DFT results

Y2Ir2Al (0 0 1) (Immm, orthorhombic) was studied in DFT-r2SCAN, where its surface energy per unit area equals 1.27 J m⁻².
Within DFT-r2SCAN, Na2SiO3 (Cmc2_1, orthorhombic) is found to have a self-trapped hole level depth of 2.14 eV, an EST (hole) of 0.85 eV and a depth of the small hole polaron state localised on oxygen of 2.14 eV.
Within r2SCAN, against HSE06's band edges, a Ta-for-Si substitution (TaSi) in beta-Si3N4 (P6_3/m, hexagonal) is found to have a donor energy level below the bottom of the conduction band of 2.59 eV, an EA − EV of 4.37 eV and a deepest defect energy level (above the VBM or below the CBM, whichever is closer) of 2.59 eV.
distorted infinite-layer CaFeO2 was studied in DFT-HSE06, where its calculated energy band gap equals 2.42 eV.
Within DFT-r2SCAN, a neutral C vacancy (VC) in Hf5NbC5 (C2/m, monoclinic) is found to have a change in net magnetic moment per vacancy of 0.00 μ_B.
Within DFT-r2SCAN, Nb3AlC (0 0 1) (Pm-3m, cubic) (slab: large) is found to have a r²SCAN adsorption energy of H of -0.68 eV.
BiZrO4 (P-1, triclinic) (start: r²SCAN) was studied in G0W0@r2SCAN, where its minimum direct G0W0 band gap (r2SCAN starting point) equals 2.49 eV and its Eg,dir − Eg (G0W0 on r2SCAN) equals 0.00 eV.
Within r2SCAN+U, Ca2TaMoO6 (P21/m) is found to have a heat of formation of -3.08 eV atom⁻¹.
Ca6TiO8 (Fm-3m) was studied in DFT-HSE06, where its heat of formation equals -3.09 eV atom⁻¹.
Within DFT-r2SCAN, AgSbTeO6 (0001) (P-31c, trigonal) is found to have a H adsorption energy at an anion site of 0.13 eV.
AgPd2Se3 (P-3m1, trigonal) was studied in the study of doping limits (r2SCAN+rVV10, against HSE06's band edges), where its n-type dopability limit below the conduction-band minimum (CBM) equals -0.71 eV, its p-type dopability limit above the valence band edge equals 0.27 eV and its larger of the n-type and p-type doping limits equals 0.27 eV.
Mo2Ga2C (0001) (P6_3/mmc, hexagonal) was studied in RPBE, where its DFT-RPBE CO adsorption energy equals -0.567 eV.